Calculated properties

crystal  system  theory  remark  substitution energy (against bulk Pd and bulk Ta) [eV]
Pd on Ta's site in amorphous TaB2  mean over sites  r²SCAN  not checked against measurements; a learned potential made the glass  1.76